Computed values

PBE0-D3(BJ)/SMD//B3LYP-D4 with no outer waters and a literature proton hydration energy predicts that the aqueous half-reaction [Ru(NH3)6]³⁺ + e⁻ ⇌ [Ru(NH3)6]²⁺ (remark: the same calculation in ωB97M-V/SMD missed its lab check; the method's mean absolute error on like measurements is 0.38 V) has a standard potential E° vs. SHE of 0.07 V. HSE06 hybrid DFT gives hydrogen interstitial (H_i) in a-In-Ga-Zn-O with In:Ga:Zn = 5:1:3 (Fermi level at the conduction band edge, relative to ½H2) (remark: a learned potential made the glass; not checked against measurements) a standard deviation of the formation energy over sites, charge state +1 of 0.26 eV and a standard deviation of the formation energy over sites in charge state -1 (only hydride configurations counted for charge -1) of 0.21 eV. r2SCAN meta-GGA predicts that C segregant at the N-terminated Ir(111)/TiN(111) coincidence interface (solute coverage 1 atom per 1.02 nm², 16:13 coincidence cell, 13.9° rotation, TiN strained 0.8% and 0.8%) (remark: this method missed its lab check; an idealized interface, with no sites tried inside the TiN) has a Rice-Wang strengthening energy per solute atom (positive = strengthening, negative = embrittling), solute remaining on the TiN surface of -0.11 eV and a W_sep(segregated) − W_sep(clean) per unit area, solute on the TiN fracture surface of -0.02 J/m2. rev-vdW-DF2//r2SCAN+rVV10 gives MoO2Cl2 adsorbed on a full inhibitor layer of acetic acid (bound by AcOH → C2H3O2* + ½ H2; 7.6 per nm²), less one molecule per cell, on clean Ru(0001) (cell footprint 1.57 nm²) (remark: not checked against measurements; the adsorbed precursor is ionized, so this holds only at about one per cell) an adsorption energy for molecular (undissociated) adsorption, negative if favourable of -0.62 eV. PBE0-D3(BJ)//ωB97X-D3(BJ) gives dissociative electron attachment to gas-phase InHFCl yielding Cl⁻ and InHF (remark: not checked against measurements) a reaction threshold energy from thermochemistry at 0 K of 0.32 eV. r2SCAN meta-GGA gives LuRuB4 (lutetium ruthenium boride) (Pbam) (r2SCAN-relaxed structure, c < a < b) an average Fermi velocity of 5.03 ×10⁵ m/s. r2SCAN+rVV10//rev-vdW-DF2 gives Al(CH3)3 adsorbed on the CH3-precovered Al-terminated θ-CuAl2(001) surface (6.8 CH3/nm²) (1.46 nm² of surface per periodic cell) (remark: the same calculation in rev-vdW-DF2 missed its lab check on clean surfaces; the surface itself rearranges; it binds differently on the clean surface) an adsorption energy penalty vs. the clean surface (positive = weaker binding) of 0.57 eV. scalar-relativistic r2SCAN gives a pair of neutral Co and In atoms in vacuum (lowest electronic state obtained, classical binary collision, repulsive part of the potential only, cobalt on indium at rest, incident energy in the lab frame) (remark: not checked against measurements) a −(1/N)(dE/dx)_n at E = 151 eV of 295 eV Å², a −(1/N)(dE/dx)_n at E = 454 eV of 551 eV Å², a −(1/N)(dE/dx)_n at E = 1513 eV of 983 eV Å² and a −(1/N)(dE/dx)_n at E = 4540 eV of 1590 eV Å². one-shot HSE06 on r2SCAN+rVV10 orbitals and geometries predicts that a self-standing CeO2(100) film of 3 cationic layers derived from the bulk Fm-3m fluorite structure (adsorbate-free) (remark: not checked against measurements; the k-mesh can miss a band edge) has an E_vac − E_VBM averaged over both surfaces of 7.66 eV. r2SCAN meta-GGA predicts that an In atom (bonded to 5 O; 2.94 Å from the defect) at interstitial H (charge -1; as a hydroxyl; nearest metals Zn at 2.4 Å, Zn at 2.4 Å, In at 2.6 Å, In at 2.7 Å and In at 2.9 Å) in amorphous In-Ga-Zn oxide (In:Ga:Zn = 3:1:2) (remark: not checked against measurements; a learned potential made the glass; the structure isn't a minimum in HSE06; it may ionize in a larger cell; metals trap two of the electrons, and in HSE06 such forms are almost never as stable as charge +1; includes a lasting rearrangement of the glass; without the cell's charged background, about 0.2 eV higher per unit of positive charge; with the core hole its sign may differ) has an In 1s BE shift (initial state only) vs. mean In BE of the defect-free film of -0.30 eV and an initial-state In 1s core-level shift (CLS) from the same atom's binding energy in the pristine structure of -0.09 eV. rev-vdW-DF2//r2SCAN+rVV10 predicts that Ta(NMe2)5 adsorbed on α-cristobalite SiO2(101) with 4.9 single silanols per nm² (coverage 0.61 per nm², reacted: TaC10H31N5 (with H from the surface, on O)) (remark: the same calculation in r2SCAN+rVV10 missed its lab check; other products may be lower) has a reaction energy for chemisorption from the gas, with reaction at the surface (negative = exothermic) of -1.62 eV. rev-vdW-DF2 gives a coherently strained Pt film on clean Ti-terminated TiN(111) (remark: the same calculation in r2SCAN+rVV10 missed its lab check on wetting; the program warned about an electronic state; the slab's magnetism may be an artefact) a cohesive energy per atom of the first monolayer on the substrate, including film–substrate bonding, vs. free atoms (positive = bound) of 7.28 eV. HSE06-D3(BJ)//r2SCAN+rVV10 predicts that the reaction O-H* + SiMe3(NMe2) → O-SiMe3* + HNMe2 (first ligand exchange) on hydroxylated monoclinic ZrO2(-111) with 4.5 bridging OH/nm² (cell cross-section 1.33 nm² parallel to the surface) (remark: not checked against measurements) has an adsorption energy before reaction (negative if bound) of -1.03 eV, an energy change on going from the separated reactants to the separated products of -1.20 eV, an E(adsorbed products) − E(separated reactants), before desorption of -1.71 eV and an E_des of the gaseous product of 0.52 eV. HSE06 ΔSCF on r2SCAN geometries predicts that the nearest metal to an H on metal at an O vacancy holding one H (charge +1) in amorphous In-Ga-Zn-O (In:Ga:Zn = 1:2:1) (remark: not checked against measurements; a learned potential made the glass; some sites include a lasting rearrangement of the glass) has a 1σ scatter in ΔEB(Ga 2p) over 8 sites where the atom is Ga of 0.18 eV. r2SCAN (VASP) predicts that Sn on C's site at the intrinsic stacking fault on (111) in C (Fd-3m) (charge 0, relative to its site in the bulk) (remark: not checked against measurements) has an E_seg (hexagonal stacking, 0.3 Å from the fault midplane) of -0.877 eV, an E_seg (hexagonal stacking, 1.8 Å from the fault midplane) of -0.375 eV, a segregation energy in a cubic-stacked layer 2.3 Å from the fault centre of -0.396 eV, a segregation energy in a cubic-stacked layer 3.9 Å from the fault centre of 0.117 eV and a segregation energy in a cubic-stacked layer 10.1 Å from the fault centre of 0.000 eV. HISS gives the Cl-decorated Ge dangling-bond defect (two Ge-Ge back bonds, one Ge-O back bond) close to the Ge(001)-SiO2 interface (0.6 Å deep in Ge, measured from interface 1) (remark: one site in one model; the site was built around H, so may be tight; a lower structure may be missing; not checked against measurements) a passivation energy relative to Cl2 molecules (negative if exothermic) with the Fermi level at Ge midgap of -1.41 eV and an energy change on passivation by HCl, giving off 1/2 H2, with the Fermi level at the centre of the germanium band gap (negative if energy is released) of -0.39 eV.